| Crystal | Space group | Functional | Result |
|---|---|---|---|
| Sr2Mg12Ag7 | P-6 | DFT (r2SCAN) | average atomic basin volume of strontium from Bader analysis 21.6 Å3; average atomic basin volume of magnesium from Bader analysis 9.0 Å3; average atomic basin volume of silver from Bader analysis 46.1 Å3 |
| Cs2AgP2O7 | Cc | DFT (r2SCAN) | average atomic basin volume of cesium from Bader analysis 37.6 Å3; average atomic basin volume of silver from Bader analysis 18.9 Å3; average atomic basin volume of phosphorus from Bader analysis 3.0 Å3; average atomic basin volume of oxygen from Bader analysis 17.5 Å3 |
| Fr2NaAs | P6_3/mmc | r²SCAN+rVV10 | average atomic basin volume of francium from Bader analysis 51.6 Å3; average atomic basin volume of sodium from Bader analysis 12.3 Å3; average atomic basin volume of arsenic from Bader analysis 56.0 Å3 |
| TiV5Sn2 | P-4m2 | DFT (r2SCAN) | average atomic basin volume of titanium from Bader analysis 11.8 Å3; average atomic basin volume of vanadium from Bader analysis 13.9 Å3; average atomic basin volume of tin from Bader analysis 24.2 Å3 |
| BaRh2Sn3 | Cmcm | DFT (r2SCAN) | average atomic basin volume of barium from Bader analysis 27.9 Å3; average atomic basin volume of rhodium from Bader analysis 21.0 Å3; average atomic basin volume of tin from Bader analysis 23.7 Å3 |
| FeNi5Pt2 | I4/mmm | DFT (r2SCAN) | average atomic basin volume of iron from Bader analysis 10.5 Å3; average atomic basin volume of nickel from Bader analysis 10.9 Å3; average atomic basin volume of platinum from Bader analysis 15.9 Å3 |
| Sr6N3Br2F | P-3m1 | DFT (r2SCAN) | average atomic basin volume of strontium from Bader analysis 19.0 Å3; average atomic basin volume of nitrogen from Bader analysis 22.5 Å3; average atomic basin volume of bromine from Bader analysis 35.8 Å3; average atomic basin volume of fluorine from Bader analysis 17.4 Å3 |
| Sc10Si3Sb3 | P-62m | DFT (r2SCAN) | average atomic basin volume of scandium from Bader analysis 13.8 Å3; average atomic basin volume of silicon from Bader analysis 32.1 Å3; average atomic basin volume of antimony from Bader analysis 35.1 Å3 |
| MgMnWO6 | P4_2nm | r²SCAN+U | average atomic basin volume of magnesium from Bader analysis 4.5 Å3; average atomic basin volume of manganese from Bader analysis 6.6 Å3; average atomic basin volume of tungsten from Bader analysis 8.5 Å3; average atomic basin volume of oxygen from Bader analysis 12.2 Å3 |
| Ni5Zn2Ge | I4/mmm | DFT (r2SCAN) | average atomic basin volume of nickel from Bader analysis 11.1 Å3; average atomic basin volume of zinc from Bader analysis 11.1 Å3; average atomic basin volume of germanium from Bader analysis 12.6 Å3 |
| WCoNi2 | I-4m2 | DFT (r2SCAN) | average atomic basin volume of tungsten from Bader analysis 13.6 Å3; average atomic basin volume of cobalt from Bader analysis 10.9 Å3; average atomic basin volume of nickel from Bader analysis 10.9 Å3 |
| D022-ScAl3 | - | DFT (r2SCAN) | average atomic basin volume of scandium from Bader analysis 11.6 Å3; average atomic basin volume of aluminum from Bader analysis 19.6 Å3 |
| Ge(BF4)2 | C2 | r²SCAN+rVV10 | average atomic basin volume of germanium from Bader analysis 16.0 Å3; average atomic basin volume of boron from Bader analysis 1.0 Å3; average atomic basin volume of fluorine from Bader analysis 13.6 Å3 |
| BaSnTe2 | P2_1/c | r²SCAN+rVV10 | average atomic basin volume of barium from Bader analysis 28.7 Å3; average atomic basin volume of tin from Bader analysis 31.1 Å3; average atomic basin volume of tellurium from Bader analysis 44.7 Å3 |
| La2Pd3ZnP4 | P-4m2 | DFT (r2SCAN) | average atomic basin volume of lanthanum from Bader analysis 20.9 Å3; average atomic basin volume of palladium from Bader analysis 17.6 Å3; average atomic basin volume of zinc from Bader analysis 13.4 Å3; average atomic basin volume of phosphorus from Bader analysis 18.5 Å3 |
| elpasolite-type K2NaGaF6 | Fm-3m | DFT (r2SCAN) | average atomic basin volume of potassium from Bader analysis 18.6 Å3; average atomic basin volume of sodium from Bader analysis 7.3 Å3; average atomic basin volume of gallium from Bader analysis 6.3 Å3; average atomic basin volume of fluorine from Bader analysis 14.6 Å3 |
| K2LaPuO6 | Fm-3m | r²SCAN+U | average atomic basin volume of potassium from Bader analysis 19.5 Å3; average atomic basin volume of lanthanum from Bader analysis 18.5 Å3; average atomic basin volume of plutonium from Bader analysis 12.9 Å3; average atomic basin volume of oxygen from Bader analysis 16.1 Å3 |
| InGa3 | P6_3/mmc | DFT (r2SCAN) | average atomic basin volume of indium from Bader analysis 22.4 Å3; average atomic basin volume of gallium from Bader analysis 19.6 Å3 |
| Ni(NO3)3 | Ima2 | r²SCAN+U | average atomic basin volume of nickel from Bader analysis 8.3 Å3; average atomic basin volume of nitrogen from Bader analysis 5.8 Å3; average atomic basin volume of oxygen from Bader analysis 14.1 Å3 |
| Ba4Au3Bi | I4/mmm | DFT (r2SCAN) | average atomic basin volume of barium from Bader analysis 28.4 Å3; average atomic basin volume of gold from Bader analysis 38.0 Å3; average atomic basin volume of bismuth from Bader analysis 46.4 Å3 |
| Ni2PdO4 | Cmmm | r²SCAN+U | average atomic basin volume of nickel from Bader analysis 8.9 Å3; average atomic basin volume of palladium from Bader analysis 10.3 Å3; average atomic basin volume of oxygen from Bader analysis 11.6 Å3 |
| SrGeP | P4/nmm | r²SCAN+rVV10 | average atomic basin volume of strontium from Bader analysis 18.8 Å3; average atomic basin volume of germanium from Bader analysis 25.8 Å3; average atomic basin volume of phosphorus from Bader analysis 33.1 Å3 |
| Zr4AgC3 | P6_3/mmc | DFT (r2SCAN) | average atomic basin volume of zirconium from Bader analysis 12.9 Å3; average atomic basin volume of silver from Bader analysis 26.3 Å3; average atomic basin volume of carbon from Bader analysis 14.7 Å3 |
| Co5Zn | P-62m | DFT (r2SCAN) | average atomic basin volume of cobalt from Bader analysis 11.1 Å3; average atomic basin volume of zinc from Bader analysis 10.9 Å3 |